We ran r2SCAN on the (0001) surface of Fe3Ga2 (space group R-3m) and found that its specific surface energy is 1.4 J/m2.
We ran r2SCAN on the (10$\bar{1}$1) face of hexagonal Tm$_5$MgIn$_3$ (space group P6$_3$/mcm, hexagonal) and found that its specific surface energy is 1.1 J/m2.
We ran r2SCAN on the (023) face of orthorhombic Ba$_2$MgAsP (space group Cmc2$_1$, orthorhombic) (remark: may be polar) and found that its specific surface energy is 0.6 J/m2.
We ran r2SCAN on the (001) surface of AlCl3 (space group Cmcm) and found that its specific surface energy is 0.1 J/m2.
We ran r2SCAN on the (11-1) surface of Cu4CdGe2S7 (space group Cc) (remark: may be polar) and found that its specific surface energy is 0.4 J/m2.
When the (111) face of tetragonal Zr$_5$TaSi$_4$ (space group P4/m, tetragonal) is calculated with r2SCAN, the specific surface energy is 2.2 J/m2.
We ran r2SCAN on the (201) face of orthorhombic Ir$_3$Si$_4$ (space group Pnma, orthorhombic) and found that its specific surface energy is 1.8 J/m2.
When the (302) face of orthorhombic CaFe$_2$O$_4$ (monocalcium ferrite) (space group Pnma, orthorhombic) is calculated with r2SCAN+U+rVV10, the specific surface energy is 1.6 J/m2.